{"formula": "SiO2 on 4H-SiC(11-20)", "case": "Si atom (bonded to 2 O at 1.76 to 1.79 Å, 1 C at 1.81 Å and 1 Si at 2.31 Å; 2.6 Å from the defect's centre; 0.8 Å into the amorphous SiO2 from the interface) at Si on C's site (charge +2; 0.3 Å into the 4H-SiC from the interface) in a stack", "xc": "PBEsol ΔSCF on HSE06 geometries", "remark": "atoms' shifts narrowly missed their lab check; one small model of the interface; includes a wider rearrangement of the stack; atoms move off their sites; the frozen core made Si's shifts 12% too large in test molecules; includes this model's interface dipole", "final-state (screening) part of the Si 2p shift (relative to the mean line inside the 4H-SiC without the defect) [eV]": 0.32}
{"formula": "a-ZrO2 on a-SiO2", "case": "Si atom (bonded to 1 H at 1.44 Å and 3 O at 1.60 to 1.64 Å; bonded to the added H; 3.0 Å into the amorphous SiO2 from the interface) at interstitial H (charge -1; 2.5 Å into the amorphous SiO2 from the interface) in a stack", "xc": "PBEsol ΔSCF on HSE06 geometries", "remark": "atoms' shifts narrowly missed their lab check; one small model of the interface; the frozen core made Si's shifts 12% too large in test molecules", "final-state (screening) part of the Si 2p shift (relative to the same atom without the defect) [eV]": 0.09}